Calculated properties

brannerite CdV2O6 (010) surface, 5.3 Å thin film; DFT (PBE) (remark: doubtful: it includes the strain energy of another functional's geometry); surface energy 0.48 J/m²
Cd2HgSeTe2 (11-20) surface (No. 156), 9.0 Å thin film; DFT (PBEsol); surface energy 0.22 J/m²